DFT results

crystal	symmetry	case	functional	remark	surface formation energy [J m⁻²]
Fr2MoOCl5	I4mm	(100) surface, 3.6 Å film	r2SCAN meta-GGA	-	0.1
MnAl	P4/mmm	(101) slab, film thickness 12.8 Å	mBEEF	doubtful: it includes the strain energy of another functional's geometry	1.6
Sc2PBi	R3m	(11-20) surface, 7.4 Å film	r2SCAN meta-GGA	-	1.1
LaAg2Al2	P4/nmm	(100) slab, film thickness 8.8 Å	r2SCAN meta-GGA	-	1.2
VCr2Mn3	P4/mmm	(101) slab, film thickness 8.0 Å	HSE06 hybrid DFT	doubtful: it includes the strain energy of another functional's geometry	3.7
MgCoGe	P4/nmm	(100) slab, film thickness 9.6 Å	MACE-MPA-0 (machine-learned potential)	-	1.2
BaCoSi	P4/nmm	(100) slab, film thickness 9.7 Å	r²SCAN+rVV10	doubtful: it includes the strain energy of another functional's geometry	1.1
PtAg2Cu3	R3m	(11-20) slab, film thickness 4.1 Å	DFT (PBEsol)	-	1.6
CoNi2Se4	C2/m	(001) slab, film thickness 15.9 Å	HSE06 hybrid DFT	doubtful: it includes the strain energy of another functional's geometry	0.9
CsRbBi2S4	C2	(100) surface, 7.8 Å film	mBEEF	doubtful: it includes the strain energy of another functional's geometry	0.2
Sc5Au4In	P4/mmm	(101) slab, film thickness 13.2 Å	PET-MAD-S 1.6 (machine-learned potential)	-	1.5
PtNi3	R-3m	(11-20) surface, 3.9 Å film	MACE-MPA-0 (machine-learned potential)	-	2.1
FeIr2Ni8	C2/m	(001) slab, film thickness 10.9 Å	PET-OMat-S (machine-learned potential)	-	2.7
MgLaSn	I4/mmm	(001) slab, film thickness 8.2 Å	DFT (PBEsol)	-	0.6
BeCd2SeTe2	Imm2	(100) surface, 8.4 Å film	SCAN	doubtful: it includes the strain energy of another functional's geometry	0.2
BaPd2SnSb	P21/m	(010) slab, film thickness 9.3 Å	r²SCAN+SOC	doubtful: it includes the strain energy of another functional's geometry	0.8
Sr2Cu	C2/m	(010) surface, 4.3 Å film	r²SCAN+D3(BJ)-ATM	-	0.6
Fe2Pt3Ni	P4/mmm	(110) surface, 3.8 Å film	HSE06 hybrid DFT	doubtful: it includes the strain energy of another functional's geometry	2.0
Sc5Sb4S	I4/mmm	(100) slab, film thickness 4.0 Å	PET-MAD-S 1.6 (machine-learned potential)	-	0.9
SrGaAlSe4	P4/nbm	(101) slab, film thickness 9.6 Å	BEEF-vdW	doubtful: it includes the strain energy of another functional's geometry	0.6
Cs2K2HgSb2	R-3m	(11-20) slab, film thickness 12.2 Å	TM	doubtful: it includes the strain energy of another functional's geometry	0.2
Cs2NbSeCl5	I4mm	(100) slab, film thickness 3.6 Å	DFT (PBEsol)	-	0.1
Co3Al4	R3m	(11-20) surface, 5.4 Å film	r2SCAN meta-GGA	doubtful	1.5
Zn2InAl2	I4/mmm	(100) slab, film thickness 7.9 Å	DFT-LDA	doubtful: it includes the strain energy of another functional's geometry	1.0